Computed values

Ca2PbHfO6 in I4/m, no. 87 by WC (remark: doubtful: it includes the strain energy of another functional's geometry) -> enthalpy of formation -2.53 eV per atom
MnGa in P213 by DFT (PBE) (remark: doubtful: it includes the strain energy of another functional's geometry) -> enthalpy of formation 0.00 eV per atom
Sr2CuS3 in P-6, no. 174 by DFT (PBE) -> enthalpy of formation -1.10 eV per atom
Ga2SeS in P-6m2, P-6m2 order with 0% unlike pairs by DFT-LDA (remark: doubtful: it includes the strain energy of another functional's geometry) -> enthalpy of formation -0.61 eV per atom
TiSiO4 in Cmmm, no. 65 by r2SCAN meta-GGA -> enthalpy of formation -3.04 eV per atom
zeta′-Au5Sn by PET-OMat-S (machine-learned potential) -> enthalpy of formation -0.06 eV per atom; vs experiment: formation enthalpy = -0.0601 eV/atom (ζ′, hcp)
Al3B3N4Sb2 in P3m1, no. 156 by revTPSS (remark: doubtful: it includes the strain energy of another functional's geometry) -> enthalpy of formation 0.08 eV per atom
Cs2SnSiO4 in P-3m1 by MACE-MPA-0 (machine-learned potential) -> enthalpy of formation -1.24 eV per atom
MgGeAs2 in Pna21, no. 33 by vdW-DF-cx -> enthalpy of formation -0.24 eV per atom
Na6CTe in R-3m, no. 166 by PET-OMat-S (machine-learned potential) -> enthalpy of formation 0.19 eV per atom
AlB5As6 in P-6m2, no. 187 by DFT-LDA (remark: doubtful: it includes the strain energy of another functional's geometry) -> enthalpy of formation 0.65 eV per atom
WC-type MoN in P-6m2, no. 187 by PBE+D3(BJ) -> enthalpy of formation -0.43 eV per atom; vs experiment: MoN (phase not stated): formation enthalpy = -17 kcal/mol
TlCrO2F2 in P21/m, no. 11 by PBE+U -> enthalpy of formation -1.99 eV per atom
ZrCo6Ge3Si3 in P-6m2 by r2SCAN meta-GGA -> enthalpy of formation -0.30 eV per atom
CrFeHgZn in P4mm, no. 99 by DFT (PBEsol) (remark: not the ground state) -> enthalpy of formation 0.39 eV per atom
Sn4S2TeSe in Pm by PET-OMAD-S (machine-learned potential) (remark: doubtful: it includes the strain energy of another functional's geometry) -> enthalpy of formation -0.37 eV per atom
RbK3EuBr6 in R-3c by PBE+U -> enthalpy of formation -2.13 eV per atom
LiNbO3 in Pnma, no. 62 by r2SCAN meta-GGA (remark: doubtful: it includes the strain energy of another functional's geometry) -> enthalpy of formation -2.67 eV per atom; vs experiment: LiNbO3 (R3c): formation enthalpy = -1338 kJ/mol
VHfCN in I-4m2 by DFT (PBEsol) -> enthalpy of formation -1.09 eV per atom
BaFe2ZrO6 in R3, no. 146 by DFT-LDA (remark: doubtful: it includes the strain energy of another functional's geometry) -> enthalpy of formation -2.54 eV per atom
FeNi2Nb4As8 in P-4m2, no. 115 by DFT (PBE) -> enthalpy of formation -0.30 eV per atom
LiCo6Bi4 in P-6m2 by MACE-MPA-0 (machine-learned potential) -> enthalpy of formation 0.37 eV per atom
B2 WMo in Pm-3m by MACE-MPA-0 (machine-learned potential) -> enthalpy of formation 0.00 eV per atom
Hf3Zr4N7 in Immm, no. 71 by DFT (PBE) -> enthalpy of formation -1.76 eV per atom
HfNb2O6 in P-3m1, no. 164 by MACE-MPA-0 (machine-learned potential) -> enthalpy of formation -2.84 eV per atom
Hf2ZrS6 in Immm, no. 71 by DFT (PBE) -> enthalpy of formation -1.24 eV per atom
IrCu in P4/mmm by MACE-MPA-0 (machine-learned potential) -> enthalpy of formation 0.26 eV per atom
wurtzite CdSe by revTPSS -> enthalpy of formation -0.55 eV per atom; vs experiment: formation enthalpy = -145.62 kJ/mol, or -0.7546 eV/atom
BiSbTe3 in C2, no. 5 by DFT (PBEsol) -> enthalpy of formation -0.06 eV per atom
In3Li5O4 in C2/m, no. 12 by DFT (PBEsol) -> enthalpy of formation -1.20 eV per atom
LaAlGe in I41md, no. 109 by optB88-vdW (remark: doubtful: it includes the strain energy of another functional's geometry) -> enthalpy of formation -0.73 eV per atom
collapsed tetragonal CaFe2As2 in I4/mmm, no. 139 by SevenNet-0 (machine-learned potential) -> enthalpy of formation -0.58 eV per atom